Simulation summary

We ran r²SCAN+SOC on the (100) surface of CuAuSr2 in P2_1/m (11.5 Å thick film) and found that its calculated band gap is 0.0 eV.

When Li substituting for Pd (4-fold site) in Pd2Si in P31m (1 in 18) is calculated with v2-sregTM, the density of states within about 0.4 eV of the Fermi level is 0.194 states/eV per atom.

We ran r²SCAN on neutral magnesium on the zinc site (MgZn) in ZnMg2N2 in C2/m (relative to the pure elements, supercell of 40 atoms) and found that its formation energy is -0.9 eV.

We ran r²SCAN-L on Al4Ni2PtRu in P4/mmm and found that its density of states within about 0.4 eV of the Fermi level is 0.388 states/eV per atom.

We ran PET-OMat-S (machine-learned potential) on Ga2CoFe4 in R-3m and found that its lowest optical phonon at the zone centre (negative if imaginary) is 136.3 cm⁻¹.

We ran r²SCAN on the (100) surface of Fr4RbBr5 in Immm (10.2 Å film) and found that its surface energy is 0.2 J/m2.

We ran GW (G0W0 from PBEsol) on the (010) surface of GaTlO2 in Ima2 (4.0 Å thick film) and found that its calculated band gap is 4.6 eV.

We ran HSE on a germanium dopant on a silicon site (GeSi) (site 4 of 7) in Si6C in I-4m2 (8.33% Ge doping) and found that its density of states within about 0.4 eV of the Fermi level is 0.024 states/eV per atom.

We ran HSE on a sulfur dopant on a carbon site (SC) in rock-salt zirconium monocarbide (1-in-16 replacement) (remark: doubtful) and found that its substitution energy is -1.6 eV.

We ran r²SCAN on a phosphorus dopant on a sulfur site (PS) in Bi2La3S in P-3m1 (1-in-4 replacement) and found that its substitution energy is 1.0 eV.

We ran HSE on Ni2Cu2RhTa in Imm2 and found that its volume is 12 Å³/atom.

We ran GGA-PBEsol on Sn4Rb8Te19I in Cm and found that its calculated widest gap near the Fermi level is 0.212 eV and its calculated gap between filled and empty levels is 0.000 eV.